{"compound": "Ca2Ag", "system": "(10-10) film, about 7 Å thick, with Mg for the outermost Ca", "method": "HSE06", "density of states within about 0.2 eV of the Fermi level [states/eV per atom]": 0.604}
{"compound": "SnGa₃Au₄Ba₂", "space_group": "No. 21", "system": "indium replacing gold (In_Au) (site 2 of 3), 1 out of 12", "method": "HSE06", "substitution energy [eV]": 0.4}